Simulation summary

Calculations on Al substituting for Ni at the coincidence interface of Pnma NiSi(010) with two sheets of graphene (one solute atom per 1.13 nm², matched at 4:21 surface cells, rotated by 12.6°, graphene strained by 2.4% and 1%) with r2SCAN+rVV10 (remark: not checked against measurements; an idealized interface, with no sites tried inside the graphene) yield a ΔE_FS of a substitutional solute, bulk NiSi site to NiSi fracture surface (negative if bound) of -2.20 eV.